r2SCAN+rVV10 gives the reaction SiH4(g) + Cl* → SiH3* + HCl(g) (exchange with a surface group; the two bonds swap partners) at a surface Ge atom next to Si on Cl-covered Si(001)-2×1 (2.36 nm² cell) (remark: other bonds change too) a r(Si-Ge), bond formed, in the product geometry of 2.39 angstrom.
r2SCAN+rVV10 gives the reaction SiH3Cl(g) → SiH2Cl* + H* (dissociative adsorption) at neighbouring atoms of two dimers in one row (bare Ge and bare Ge) on adsorbate-free Ge(001)-(2×1) (2.56 nm² supercell) a r(Si-Ge), bond formed, in the product geometry of 2.37 angstrom and a r(H-Ge), bond formed, in the product geometry of 1.54 angstrom.